Formula & Symmetry & System & Functional & Remark & Result \\
\hline
Ga$_{2}$Te$_{2}$S & - & two-dimensional crystal & HSEsol & - & theoretical band-gap energy 0.00 eV \\
WMoSeTe$_{3}$ & P3m1 & under biaxial strain of -1% in the (0001) plane & rev-vdW-DF2 & doubtful & harmonic average of the effective mass of holes over crystal directions 1.838 m0 \\